Q: What does DFT (r2SCAN) give for BiHfGe2O8 [I-4m2]?
A: The magnitude of the Hf quadrupole coupling constant is 327 MHz and the highest ν_NQR(Hf) is 70.2 MHz.

Q: What does DFT (r2SCAN) give for CrNi₉Ge₂ [#123]?
A: The magnitude of the Ge quadrupole coupling constant is 1.60 MHz and the highest ν_NQR(Ge) is 0.266 MHz.

Q: What does DFT (r2SCAN) give for SrCuP [#194]?
A: The magnitude of the Cu quadrupole coupling constant is 66.6 MHz, the highest ν_NQR(Cu) is 33.3 MHz, the principal EFG component Vzz at the P site is -1.51 ×10²¹ V/m² and the quadrupole asymmetry parameter for phosphorus is 0.00.

Q: What does DFT (r2SCAN) give for MnGeO [#31]?
A: The magnitude of the Ge quadrupole coupling constant is 73.9 MHz, the highest ν_NQR(Ge) is 12.2 MHz, the principal EFG component Vzz at the O site is 4.49 ×10²¹ V/m², the quadrupole asymmetry parameter for oxygen is 0.71, the magnitude of the O quadrupole coupling constant is 2.78 MHz and the highest ν_NQR(O) is 0.771 MHz.

Task: estimate the r2SCAN+rVV10 result for Na4Sc3CrTe8 [R-3m].
Answer: magnitude of the Cr quadrupole coupling constant 1.45 MHz and highest ν_NQR(Cr) 0.727 MHz

Q: What does DFT (r2SCAN) give for MoPd [#51]?
A: The magnitude of the Pd quadrupole coupling constant is 17.2 MHz and the highest ν_NQR(Pd) is 5.13 MHz.

Q: What does r2SCAN+U give for ZnFe₂AsO₄ [#15]?
A: The magnitude of the As quadrupole coupling constant is 251 MHz and the highest ν_NQR(As) is 126 MHz.

Task: estimate the DFT (r2SCAN) result for BaNbRhAs2 [I-4m2].
Answer: magnitude of the As quadrupole coupling constant 68.1 MHz and highest ν_NQR(As) 35.7 MHz

Task: estimate the DFT (r2SCAN) result for Mg2Zr4Ti [Cmmm].
Answer: magnitude of the Ti quadrupole coupling constant 3.40 MHz and highest ν_NQR(Ti) 0.727 MHz

Q: What does DFT (r2SCAN) give for CaCu₃Zn₂ [#191]?
A: The magnitude of the Cu quadrupole coupling constant is 20.6 MHz, the highest ν_NQR(Cu) is 10.7 MHz, the principal EFG component Vzz at the Zn site is -4.32 ×10²¹ V/m², the quadrupole asymmetry parameter for zinc is 0.00, the magnitude of the Zn quadrupole coupling constant is 12.7 MHz and the highest ν_NQR(Zn) is 3.82 MHz.

Q: What does DFT (r2SCAN) give for Ba₂LaPt₄Sn₃ [#115]?
A: The magnitude of the La quadrupole coupling constant is 104 MHz and the highest ν_NQR(La) is 22.3 MHz.

Task: estimate the DFT (r2SCAN) result for Mn3CoAsP3 [Pm].
Answer: magnitude of the As quadrupole coupling constant 81.1 MHz and highest ν_NQR(As) 43.0 MHz

Q: What does DFT (r2SCAN) give for La2MnNi9 [Cmmm]?
A: The magnitude of the Mn quadrupole coupling constant is 60.8 MHz and the highest ν_NQR(Mn) is 16.7 MHz.

Task: estimate the DFT (r2SCAN) result for Cu₄In [#87].
Answer: magnitude of the In quadrupole coupling constant 34.0 MHz and highest ν_NQR(In) 5.67 MHz

Task: estimate the r2SCAN+U result for La₂Cu₂O₅ [#84].
Answer: magnitude of the Cu quadrupole coupling constant 17.1 MHz and highest ν_NQR(Cu) 8.56 MHz

Q: What does r2SCAN+rVV10 give for SrAlAs [Pnma]?
A: The magnitude of the Al quadrupole coupling constant is 9.37 MHz, the highest ν_NQR(Al) is 2.71 MHz, the principal EFG component Vzz at the As site is 13.8 ×10²¹ V/m², the quadrupole asymmetry parameter for arsenic is 0.23, the magnitude of the As quadrupole coupling constant is 104 MHz and the highest ν_NQR(As) is 52.3 MHz.

Task: estimate the DFT (r2SCAN) result for Ca2MnIr4Si3 [P-4m2].
Answer: magnitude of the Mn quadrupole coupling constant 9.74 MHz and highest ν_NQR(Mn) 2.92 MHz

Task: estimate the r2SCAN+rVV10 result for Sr4Rh2CuZn [P-6m2].
Answer: magnitude of the Zn quadrupole coupling constant 22.8 MHz and highest ν_NQR(Zn) 6.83 MHz

Q: What does DFT (r2SCAN) give for SrMo6Se8 [R-3]?
A: The magnitude of the Mo quadrupole coupling constant is 1.66 MHz and the highest ν_NQR(Mo) is 0.487 MHz.

Q: What does DFT (r2SCAN) give for Zr₃RuAl₃Si₂ [#189]?
A: The magnitude of the Ru quadrupole coupling constant is 20.9 MHz, the highest ν_NQR(Ru) is 6.28 MHz, the principal EFG component Vzz at the Al site is -2.56 ×10²¹ V/m², the quadrupole asymmetry parameter for aluminum is 0.47, the magnitude of the Al quadrupole coupling constant is 9.09 MHz and the highest ν_NQR(Al) is 2.62 MHz.

Q: What does r2SCAN+rVV10 give for Sb(SO4)F3 [P212121]?
A: The magnitude of the S quadrupole coupling constant is 7.28 MHz and the highest ν_NQR(S) is 3.70 MHz.

Q: What does DFT (r2SCAN) give for La₂Cu₇Zn₂Al [#10]?
A: The magnitude of the Zn quadrupole coupling constant is 8.92 MHz, the highest ν_NQR(Zn) is 2.64 MHz, the principal EFG component Vzz at the Al site is 1.19 ×10²¹ V/m², the quadrupole asymmetry parameter for aluminum is 0.51, the magnitude of the Al quadrupole coupling constant is 4.21 MHz and the highest ν_NQR(Al) is 1.21 MHz.

Task: estimate the DFT (r2SCAN) result for Ca₂HfTaN₄ [#10].
Answer: magnitude of the Ta quadrupole coupling constant 517 MHz and highest ν_NQR(Ta) 110 MHz

Q: What does DFT (r2SCAN) give for Ca₂Ni₄GeP₃ [#115]?
A: The magnitude of the Ge quadrupole coupling constant is 67.8 MHz and the highest ν_NQR(Ge) is 11.3 MHz.

Q: What does r2SCAN+U give for CaLa₂MoO₆ [#14]?
A: The magnitude of the La quadrupole coupling constant is 64.4 MHz, the highest ν_NQR(La) is 13.7 MHz, the principal EFG component Vzz at the Mo site is -14.0 ×10²¹ V/m², the quadrupole asymmetry parameter for molybdenum is 0.12, the magnitude of the Mo quadrupole coupling constant is 7.46 MHz and the highest ν_NQR(Mo) is 2.23 MHz.

Q: What does r2SCAN+rVV10 give for KLiScBr₅ [#15]?
A: The magnitude of the Li quadrupole coupling constant is 0.031 MHz, the highest ν_NQR(Li) is 0.016 MHz, the principal EFG component Vzz at the Sc site is 1.50 ×10²¹ V/m², the quadrupole asymmetry parameter for scandium is 0.37, the magnitude of the Sc quadrupole coupling constant is 8.00 MHz and the highest ν_NQR(Sc) is 1.69 MHz.

Task: estimate the DFT (r2SCAN) result for La₂Ni₄PdSb₃ [#115].
Answer: magnitude of the Pd quadrupole coupling constant 86.6 MHz and highest ν_NQR(Pd) 26.0 MHz

Q: What does r2SCAN+rVV10 give for Rb₂NaZnBi₂ [#72]?
A: The magnitude of the Na quadrupole coupling constant is 2.20 MHz, the highest ν_NQR(Na) is 1.10 MHz, the principal EFG component Vzz at the Zn site is 0.82 ×10²¹ V/m², the quadrupole asymmetry parameter for zinc is 0.41, the magnitude of the Zn quadrupole coupling constant is 2.41 MHz and the highest ν_NQR(Zn) is 0.701 MHz.

Task: estimate the r2SCAN+rVV10 result for Cs₂Yb₂BiAs [#99].
Answer: magnitude of the As quadrupole coupling constant 17.8 MHz and highest ν_NQR(As) 8.89 MHz

Task: estimate the DFT (r2SCAN) result for Ca₂Ga₇Ge [#115].
Answer: magnitude of the Ge quadrupole coupling constant 40.4 MHz and highest ν_NQR(Ge) 6.73 MHz

Q: What does r2SCAN+rVV10 give for LaCuTeSe [#14]?
A: The magnitude of the Cu quadrupole coupling constant is 5.66 MHz, the highest ν_NQR(Cu) is 3.10 MHz, the principal EFG component Vzz at the Te site is 23.7 ×10²¹ V/m², the quadrupole asymmetry parameter for tellurium is 0.50, the principal EFG component Vzz at the Se site is 7.93 ×10²¹ V/m² and the quadrupole asymmetry parameter for selenium is 0.50.

Task: estimate the DFT (r2SCAN) result for SrNiPdBi₂ [#11].
Answer: magnitude of the Ni quadrupole coupling constant 2.85 MHz, highest ν_NQR(Ni) 1.43 MHz, principal EFG component Vzz at the Pd site 1.52 ×10²¹ V/m², quadrupole asymmetry parameter for palladium 0.87, magnitude of the Pd quadrupole coupling constant 24.2 MHz and highest ν_NQR(Pd) 6.55 MHz